Simulation summary

- Fe5Co3PtNi(110) slab (space group P4mm), 3.8-Å-thick slab: HSE density of states within about 0.2 eV of the Fermi energy 0.220 states/eV per atom, DOS spin polarization near EF -4.24 %, highest spin magnetic moment among all atomic sites 3.507 μ_B
- SnGe12Si (space group R3m), neutral Sn-on-Ge antisite (site 1 of 12), 42-atom cell: HSE calculated occupied-unoccupied gap 0.035 eV
- SrAg7Zn5 (space group C2), Ga substituting for Zn (next to 6 Ag and 4 Zn), 1 in 10: vdW-DF density of states within about 0.4 eV of the Fermi energy 0.330 states/eV per atom
- Sr2GeO4 (space group Fddd), In substituting for Ge, 1 in 4: vdW-DF2 calculated widest band gap in the vicinity of the Fermi level 2.737 eV, calculated occupied-unoccupied gap 0.000 eV
- Zr5Se4 (space group I4/m): GGA-PBEsol stiffness matrix element C33 153.5 GPa, stiffness matrix element C44 55.64 GPa, Poisson's ratio from the Hill-averaged bulk and shear moduli 0.296, aggregate compressional wave velocity VP 4.538 km s⁻¹, aggregate shear-wave velocity VS 2.443 km s⁻¹, elastic Debye temperature θD 292.4 K
- Sc3Bi2Se (space group C2/m), neutral missing Bi atom (site 3 of 3), 36-atom supercell: HSE density of states within about 0.4 eV of the Fermi energy 0.384 states/eV per atom
- aluminum diboride, (10-11) slab, approximately 10 Å thick, with Mn on the outermost Al sites: PBEsol+SOC density of states within about 0.2 eV of the Fermi energy 0.298 states/eV per atom, highest spin magnetic moment among all atomic sites 3.038 μ_B, magnitude of the largest atomic orbital magnetic moment 0.007 μ_B
- IrIn2 (space group Fm-3m), (110) surface, 8.9 Å film: v2-sregTM electron work function 4.35 eV
- GeTe2 (space group C2/c), (001) surface, 14.4 Å film: AM05 (remark: doubtful: it includes the strain energy of another functional's geometry) surface formation energy 0.32 J m-2
- CsNaHgF6(11-20) slab (space group P312), 11.8-Å-thick slab: HSE (remark: doubtful: this k-mesh is coarse for a metal) conduction band minimum below the vacuum level 7.91 eV
- MgHg2Zn2Te5 (space group R3m): GGA-PBEsol minimum optical phonon frequency ω_min at the Γ point (imaginary modes negative) 17.47 1/cm
- BeH2O2 (space group P212121), Au substituting for Be, 1 in 8: MACE-MPA-0 (machine-learned potential) substitution energy 7.49 eV
- FeAuZn(001) slab (space group P4/nmm), 9.5-Å-thick slab: GGA-PBEsol surface formation energy 1.16 J m-2
- UNi2Al3 (space group Cmmm), Zr substituting for U, 1 in 6: SOGGA11 (remark: doubtful: the cells may be in different spin or electronic states, so their differences needn't come from the stated change) density of states within about 0.4 eV of the Fermi energy 1.005 states/eV per atom, highest spin magnetic moment among all atomic sites 1.585 μ_B
- Zr5Zn4Ga(110) slab (space group P4/mmm), 6.5-Å-thick slab: LDA (remark: doubtful: it includes the strain energy of another functional's geometry) surface formation energy 1.83 J m-2
- Ba2CuO4 (space group I4/mmm): GGA-PBEsol density of states within about 0.4 eV of the Fermi energy 0.643 states/eV per atom
- In7GaP6Sb2 (space group Cm), Ge substituting for In (site 4 of 5), 1 in 14: r²SCAN lattice parameter a 8.545 Å, unit-cell edge length b 8.479 Å, unit-cell edge length c 11.90 Å, avg. dopant–NN distance (4 neighbors) 2.510 Å, relative change in volume per atom -0.627 %
- ZrCuGe2 (space group P4/nmm), substitutional Si on the Ge site (4-fold site), 1 in every 16 substituted: GAM density of states within about 0.4 eV of the Fermi energy 0.343 states/eV per atom
- LaPSe (space group Pnma), neutral missing Se atom, supercell size: 24 atoms, reference: pure elements: LDA (remark: doubtful: it includes the strain energy of another functional's geometry) E_f 2.98 eV
- β-MoB (space group Cmcm), (100) surface, 7.8 Å film: AM05 calculated Eg 0.00 eV; vs measured: bulk MoB (β, Cmcm): band gap 0 eV (metallic, no gap)
- Sn3PtS3Se5 (space group P3m1), substitutional Zr on the Pt site, 1 in every 4 substituted: rVV10 substitution energy -2.56 eV
- Ti3Ta2C4 (space group C2/m), substitutional Mo on the Ta site, 1 in every 6 substituted: LDA density of states within about 0.4 eV of the Fermi energy 0.349 states/eV per atom
- FeAl6Si2(10-10) slab (space group P-62m), 5.8-Å-thick slab: GGA-PBEsol electron work function 4.24 eV
- Zr3Pd3GeSi2 (space group Imm2): r²SCAN formation energy per atom -0.85 eV per atom
- HgZn2O3(010) slab (space group Fdd2), 10.2-Å-thick slab: r2SCAN+SOC IP 5.80 eV
- BaZnTiSe4 (space group P4/nbm), (101) surface, 9.6 Å film: r2SCAN+D3(BJ)+SOC (remark: doubtful: it includes the strain energy of another functional's geometry) surface formation energy 0.57 J m-2
- SnSTe (space group R3m), substitutional Hf on the Sn site (3-fold site), 1 in every 8 substituted: r²SCAN density of states within about 0.4 eV of the Fermi energy 0.269 states/eV per atom
- Au5Ag4(100) slab (space group I4/mmm), 17.3-Å-thick slab: GGA-PBEsol (remark: doubtful) density of states within about 0.2 eV of the Fermi energy 0.323 states/eV per atom
- NaAgGa2Te4 (space group I-4): r2SCAN0 (remark: doubtful: the cell and its end members may not have kept one structure) energy relative to the composition-weighted average of AgGaTe2 and NaGaTe2 in their I-42d forms 21.78 meV atom⁻¹
- HfNb3V2N6 (space group P3m1): PBEsol+DMFT largest paramagnetic-state d-shell local moment at long times 0.175 μ_B, maximum short-time (τ = 0) d-shell moment 1.716 μ_B
- Zn3As2O6 (space group P21/c): LDA (remark: doubtful) harmonic mean of the directional hole effective masses 2.842 m_e
- Ba2ZnO3 (space group C2/c), substitutional Si on the O site (site 1 of 4), 1 in every 12 substituted: MACE-MPA-0+D3(BJ) (machine-learned potential) substitution energy 5.60 eV